{"compound": "Ti₄Au₄AlIn₃", "space_group": "#44", "method": "HSE", "TiAuAl–TiAuIn mixing energy (P63/mmc endmembers as reference) [meV per atom]": 6.939}